Simulation summary

RbCaSbI6 (P312) | AK13 | average ε∞: 3.326 | mean long-wavelength refractive index: 1.824 | Δn (ne − no): -0.164
ZnPb3Se2Te2 (Cmmm) | hybrid DFT (HSE06) | computed band gap: 0.00 eV